DFT results

RhIrW2 (No. 123) by PET-OMAD-S (machine-learned potential) → bulk modulus 301 GPa
MnSb2 (manganese diantimonide) (No. 140) by HISS → bulk modulus 58 GPa
Zn3MgTe2SSe (No. 38) by SevenNet-l3i5 (machine-learned potential) → bulk modulus 50 GPa
In4As3P (No. 221) by DFT (PBEsol) → bulk modulus 73 GPa
Cd6S5Se (No. 25) by PET-MAD-S 1.6 (machine-learned potential) → bulk modulus 59 GPa
ZnFeRuTa (No. 216) by DFT (PBEsol) → bulk modulus 234 GPa
SnRb2H6 (No. 164) by DFT (PBEsol) → bulk modulus 19 GPa
Sn3GeSe4 (No. 8) by rVV10 → bulk modulus 17 GPa